At the DFT (r2SCAN) level, the point defect H_{i} in CuAu-type InGaAs2 (In and Ga in alternate (001) planes (the real alloy is mostly random), charge +1, Cs symmetry, local vibrational mode: the highest of 3, mainly a stretch of As-H) (remark: rough, as the stretch pulls hard on its neighbours) shows a harmonic vibrational frequency of 2008 cm^-1, a harmonic frequency calculated in the 64-atom host supercell with one k-point of 2013 cm^-1 and a wavenumber ν̃ in the harmonic approximation for ²H on the defect's H site of 1428 cm^-1.
At the r2SCAN+rVV10 level, one CO2 molecule in borophosphosilicate glass with three B and two P to 14 Si (modelled as Si28B6P4O75) (at one cell's lowest site, centred 2.95 Å from the nearest atom of the undisturbed glass, closest contact C to O 2.94 Å, at rest) (remark: the glass is a bond-switching model) shows a net AIM charge on the molecule of -0.02 e, a bond length (maximum over the molecule's bonds) of 1.171 angstrom, a maximum atomic displacement of the glass of 0.08 angstrom and a strain energy of the glass network of 0.02 eV.
At the r2SCAN-D4//ωB97X-D3(BJ) level, the gas-phase dissociation SeMe(NHMe) → SeMe + NHMe (remark: not checked against measurements) shows an energy required to break the bond at T = 0 K of 2.03 eV.
According to r2SCAN ΔSCF, an O atom (neighbours Ga at 1.85 Å (which has 4 O), Ga at 1.97 Å (5 O), In at 2.13 Å (6 O); 2.36 Å from the defect) at an O vacancy holding one H (charge +1; as H on metal; the missing O was bonded to 2 Ga and 1 Zn; nearest metals Ga at 1.9 Å, Zn at 1.9 Å, Ga at 2.4 Å, Ga at 2.4 Å and Ga at 3.4 Å) in amorphous In-Ga-Zn oxide (In:Ga:Zn = 2:1:1) (remark: not checked against measurements; a learned potential made the glass; without the cell's charged background, about 0.2 eV higher per unit of positive charge) has an EB(O 1s) − ⟨EB(O 1s, defect-free film)⟩ of 0.31 eV.
At the DD-PBE0 on HSE06 geometries level, the point defect Ru_{i} in diamond cubic Si [#227] (charge -1, spin 1/2, about D2d symmetry, nucleus: Si with 4 Si at 2.31 to 2.38 Å and 1 Ru at 2.44 Å, 2.44 Å from the atom with the most spin, mean of 4 alike) shows a N↑ − N↓ in the atom's Voronoi cell of 0.062 electrons.
According to transition-state theory on optB88-vdW//r2SCAN+rVV10, the reaction O-H* + Hf(NMe2)4 → O-Hf(NMe2)3* + HNMe2 (Hf(NMe2)4 = tetrakis(dimethylamido)hafnium) at a full inhibitor layer of benzotriazole (bound by benzotriazole + OH* → C6H4N3* + H2O; 2.1 per nm²), less one molecule per cell, on amorphous SiO2 with 4.1 OH per nm² (1.45 nm² cell, gas at 10 Pa) (remark: not checked against measurements; one patch of a glass that a learned potential made; the reference layer relaxed to a lower form; the slab has a lower form; with estimated vibrations) has a common logarithm of the net per-site reaction rate in s⁻¹ at 150 °C, competition from other reactions ignored of 4.0, a common logarithm of the net per-site reaction rate in s⁻¹ at 250 °C, competition from other reactions ignored of 2.9 and a common logarithm of the net per-site reaction rate in s⁻¹ at 350 °C, competition from other reactions ignored of 1.9.
According to PBE0-D3(BJ)//ωB97X-D3(BJ), gaseous FeO2 (name: iron dioxide) (remark: the triplet is spin-contaminated, so the true gap may differ much; a ground state's spin is unsure) has a spin-state splitting E_triplet − E_quintet (no ZPE) of 0.21 eV.
According to r2SCAN on HSE06 geometries, the point defect Co_{i} in wurtzite GaN [#186] (defect charge +1, total spin 1, approximate point group C3v) has a sum of Co atomic spin populations of 1.77 electrons, a sum of Ga atomic spin populations of 0.03 electrons and a sum of N atomic spin populations of 0.20 electrons.
At the r2SCAN on HSE06 geometries level, interstitial N in beta-Si3N4 [P63/m] (charge -2, spin 1/2, about C1 symmetry) (remark: this charge is never the stable one) shows a sum of N atomic spin populations of 1.00 electrons and a sum of Si atomic spin populations of 0.00 electrons.
At the PBEsol ΔSCF on r2SCAN+rVV10 geometries level, a surface Ta atom (bonded to 5 N, and to O of the adsorbate; 0.7 Å below the adsorbate-free surface's top heavy atom) beside intact adsorbed H2O on distorted cubic TaN(100) without adsorbates (coverage = 0.65/nm2) (remark: its lab check passed, but had no case like this; the thin slab distorts; the surface is metastable, as it has a lower form; the slab is probably too thin, so it may be 0.4 eV off; at best metastable, as a reacted form is lower) shows a ΔEB(Ta 4f7/2) relative to the substrate line of -0.14 eV.
At the transition-state theory on optB88-vdW//r2SCAN+rVV10 level, HfCl4 adsorbed on a full inhibitor layer of butanethiol (bound by BuSH → C4H9S* + H*; 4.4 per nm²) on bare NiSi(010) surface, indexed in Pnma with b as the shortest axis (1.13 nm² slab cell, gas phase at 10 Pa) (remark: not checked against measurements; the slab has a lower form; with estimated vibrations) shows a base-10 logarithm of the equilibrium fractional coverage of the intact adsorbate at 250 °C, without reactions of -5.7.
According to r2SCAN+rVV10, one triplet O2 molecule in amorphous Si4O5N2 network (at one cell's bottleneck, in a ring of 7 Si, 3 N and 4 O atoms, centred 2.1 Å from the nearest atom of the undisturbed glass, closest contact O to O 2.40 Å, at the transition state) (remark: a learned potential made the glass; the search can miss sites where the gas takes an electron or reacts) has a highest harmonic frequency of the guest (host atoms fixed) of 1580 cm^-1, a rigid-host harmonic frequency ω of guest mode 2 (in descending order of frequency) of 350 cm^-1, a 3rd highest harmonic frequency from the guest-only partial Hessian of 310 cm^-1, a 4th largest harmonic wavenumber of the guest species with the host immobilized of 230 cm^-1 and a 5th largest harmonic wavenumber of the guest species with the host immobilized of 180 cm^-1.
At the rev-vdW-DF2//r2SCAN+rVV10 level, the reaction Ru(chd)(CO)3 → C9H7O3Ru* + H* (by C-H scission; Ru(chd)(CO)3 = tricarbonyl(1,3-cyclohexadiene)ruthenium) at a full inhibitor layer of butanethiol (bound by BuSH → C4H9S* + ½ H2; 5.7 per nm²) on bare ruthenium(0001) (surface cell area 1.57 nm²) (remark: not checked against measurements; from a constrained structure, not a true saddle) shows a transition-state energy relative to the separated reactants of 5.66 eV, an activation energy from the adsorbed state of 6.05 eV and a ΔETS, inhibited minus uninhibited surface, each at its best site of 8.06 eV.
According to PBEsol ΔSCF on r2SCAN+rVV10 geometries, an F atom (bonded to Mo; F-Mo 1.87 Å) of intact adsorbed MoF6 on clean (111) surface of rhodium (coverage = 1.01/nm2) (remark: its lab check passed, but had no case like this; a charge-transfer final state, so the main line may lie higher) has a F 1s binding energy (referenced to the Fermi level, calibrated to one measured line) of 682.96 eV.
According to r2SCAN+rVV10//rev-vdW-DF2, transfer of CH2CHCH2 from adsorbed Co(CH2CHCH2) to the Co/Si-terminated CoSi(100) surface, leaving Co* (remark: the same calculation in rev-vdW-DF2 missed its lab check; the energy of spin polarization is rev-vdW-DF2's; may be too high, as its change with spin is borrowed; DFT didn't follow the whole path; the slab's lower magnetic state isn't used) has a forward barrier Ea,fwd, referenced to the adsorbed reactant of 1.47 eV.
According to B2GP-PLYP-D3(BJ)//ωB97X-D3(BJ), the gas-phase dissociative ionization e⁻ + SiI(NMe2)2 → Si(NMe2)2⁺ + I + 2 e⁻ (remark: not checked against measurements) has a reaction threshold energy from thermochemistry at 0 K of 8.92 eV.
According to harmonic transition-state theory on r2SCAN+rVV10//rev-vdW-DF2, the reaction NbCp(CO)* → Nb(CO)* + (Cp)* on Si-terminated NbSi2(10-12) (remark: the same calculation in rev-vdW-DF2 missed its lab check on barriers; the surface itself rearranges; the barrier may be too low, as DFT didn't follow the whole path) has a base-10 logarithm of the forward reaction rate constant in s⁻¹ at 200 °C of -18.6, a base-10 logarithm of the forward reaction rate constant in s⁻¹ at 300 °C of -13.0, a base-10 logarithm of the forward reaction rate constant in s⁻¹ at 400 °C of -9.1 and a log10(k_rev/s⁻¹) at 300 °C, per site at unit coverages of -1.0.
According to binary-encounter-Bethe (BEB) theory on Hartree-Fock orbitals with an ωB97M-V threshold, gaseous HfCpMe3 (name: (cyclopentadienyl)trimethylhafnium) (remark: not checked against measurements; Hartree-Fock's electronic state may differ from DFT's) has a maximum total ionisation cross section by electron impact of 24.2 Å² and an energy of the electron-impact ionisation cross-section maximum of 72 eV.
At the binary-encounter-Bethe (BEB) theory on Hartree-Fock orbitals with an ωB97M-V threshold level, gaseous MnI(CO)4 (name: tetracarbonyliodomanganese) (remark: not checked against measurements; its ionization threshold is unsure; Hartree-Fock's electronic state may differ from DFT's) shows a total electron ionization cross section at 10 eV of 0.371 Å², a total electron ionization cross section at 12 eV of 1.49 Å², a total electron ionization cross section at 15 eV of 3.20 Å², a total electron ionization cross section at 20 eV of 5.81 Å², a total electron ionization cross section at 30 eV of 11.0 Å² and a total electron ionization cross section at 50 eV of 15.7 Å².
According to r2SCAN-D4/SMD//B3LYP-D4, the aqueous cleavage of the Si-O bond of Si(OSiH3)3-OH (a cluster model of SiO2) by OH⁻ (3 further explicit waters, etchant at 1 mol/L, associative path) (remark: this method missed its lab check) has a ΔG of the reactant complex vs. separated reactants (25 °C) of -25.7 kJ/mol, a free energy of TS1 with respect to the isolated reactants at 25 °C (Si–O formation with 2 H transfers) of 42.1 kJ/mol, a Gibbs energy of the addition intermediate at 25 °C measured from the isolated reactants of -3.4 kJ/mol, a Gibbs free energy of TS2 (Si–O bond cleavage with 2 H transfers) relative to the separated reactants at 25 °C of 41.5 kJ/mol and a ΔG of the product complex vs. separated reactants (25 °C) of -27.5 kJ/mol.
According to scalar-relativistic LDA, the Zr + Bi system (two neutral atoms in free space) (collision treated classically, repulsive wall only, lowest state found, as a function of relative translational energy) (remark: not checked against measurements) has a transport cross-section σtr at E = 100 eV of 5.82 Å², a transport cross-section σtr at E = 300 eV of 3.69 Å², a transport cross-section σtr at E = 1000 eV of 2.09 Å² and a transport cross-section σtr at E = 3000 eV of 1.15 Å².
At the DFT (r2SCAN) level, hafnium on the indium site with added hydrogen near the interface of a-HfO2 on a-In2O3 (z = 3.0 Å into amorphous In2O3, with z = 0 at interface 1) (remark: one site in one model; this method missed its lab check) shows an O-H bond length, charge state +4 of 1.009 angstrom, a harmonic O-H stretch wavenumber, charge state +4 of 2871 cm^-1 and a harmonic O–deuterium stretch wavenumber, q = +4 of 2090 cm^-1.
According to r2SCAN+rVV10//PBE0-D3(BJ), the gas-phase reaction Ni(CH2CHCH2)Cp → Ni + cyclo[CH(CH2CHCH2)CHCHCHCH] (remark: not checked against measurements; a ground state's spin is unsure) has a reaction enthalpy at 298 K of 427.6 kJ/mol.
At the r2SCAN+SOC level, lacunar spinel GaNb4S8 (structure optimized with r2SCAN) shows a ballistic conductance per unit area across the (001) plane of 0.177 ×10¹⁵ S/m², a ballistic conductance per unit area across the (110) plane of 0.166 ×10¹⁵ S/m² and a ballistic conductance per unit area across the (111) plane of 0.163 ×10¹⁵ S/m².
At the ωB97M(2)//PBE0-D3(BJ) level, the gas-phase reaction ZrCl3Br → ZrCl2Br + Cl (remark: not checked against measurements) shows a DH_298 (bond dissociation enthalpy) of 472.4 kJ/mol.
According to ωB97M-V/C-PCM//B3LYP-D4, the aqueous cleavage of the B-N bond of B(NH2)(OH)-NHB(NH2)2 (a cluster model of boron nitride) by acid hydrolysis with H3O⁺ (plus 3 explicit H2O, etchant conc. 1 M, proceeding associatively on a path other than the lowest found) (remark: this method missed its lab check) has a largest free energy barrier at 25 °C measured from the reactants or any preceding minimum of 60.7 kJ/mol.
According to DFT (r2SCAN), Sn-doped InGaZnO4 (R3m, 6.25% of In sites, 7.7×10²⁰ cm⁻³) (periodically doped crystal, Ga and Zn segregated by layer, neutral dopants, cell held at the pristine r2SCAN size and shape, no spin-orbit interaction) (remark: the same calculation in HSE06 missed its lab check) has a calculated band-gap change ΔEg for jellium electron doping of the pure host to the same carrier concentration of -0.001 eV, a shift of the absorption edge to higher energy in the dopant-free host with the same number of extra electrons in jellium of 1.007 eV, an optical mass of the pristine host at the same free-electron density with compensating jellium of 0.390 mₑ and an unscreened plasma frequency of the undoped host with the same number of electrons in a jellium background of 1.65 eV.
According to B3LYP-D4/C-PCM, the first transition state in the aqueous cleavage of the Si-O bond of SiH2(OH)-OSiH3 (a cluster model of hydrogen silsesquioxane) by HF (3 further explicit waters, etchant at 1 mol/L, associative path; at this point: Si-F forms and 2 H transfers) has an interatomic distance r(Si-O) for the bond to the departing group of 1.733 angstrom, an unsigned wavenumber of the imaginary mode of 473 cm^-1, a r(Si–F, forming) of 1.904 angstrom and a forming bond–leaving group bond angle of 180 deg.
At the transition-state theory on PBE0-D3(BJ) on r2SCAN+rVV10 geometries level, one CO molecule in amorphous hydrogenated carbon (a-C:H) containing 36 at.% hydrogen (C96H54 model) (remark: not checked against measurements; the glass is a bond-switching model; for the intact gas, which may also react with the glass; uncertain by an order of magnitude or more; a real film may be far more permeable; in some cells a lower path may be missing) shows a lg P at 25 °C (permeability P in mol/(m·s·Pa), dilute permeant, median over 5 cells) of -44.1, a lg P at 200 °C (permeability P in mol/(m·s·Pa), dilute permeant, median over 5 cells) of -33.6 and a lg P at 400 °C (permeability P in mol/(m·s·Pa), dilute permeant, median over 5 cells) of -28.1.
According to DFT (r2SCAN), CsCl-type RuSi(110) on both sides of 7 atomic planes of N-terminated rock-salt TiN(111) (stack listed bottom to top, 7:11:7 surface unit cells, maximum strain 2.6%, twist between close-packed rows of successive crystals 17° then 17°) (remark: an idealized interface) has a net Bader charge per unit area on the bottom RuSi layer of 7.2 e/nm², an areal Bader charge density of the TiN of -14.1 e/nm² and a net Bader charge per unit area of the upper RuSi of 6.9 e/nm².
At the RPBE level, NH adsorbed on Ir(111), with a quarter layer of O in fcc hollows (2×2) (coverage 0.98 per nm², intact) shows a length of the shortest adsorbate-to-surface N-Ir bond of 2.00 angstrom.
According to harmonic transition-state theory on r2SCAN+rVV10//rev-vdW-DF2, the reaction CH3CH* + O* → CH2CH* + OH* on Mo(110) (remark: the same calculation in rev-vdW-DF2 missed its lab check on barriers) has a log10 of the forward rate constant in s⁻¹ at 200 °C, per site at unit coverages of -0.7, a log10 of the forward rate constant in s⁻¹ at 300 °C, per site at unit coverages of 1.7, a log10 of the forward rate constant in s⁻¹ at 400 °C, per site at unit coverages of 3.3 and a log10(k_rev/s⁻¹) at 300 °C, per site at unit coverages of 5.1.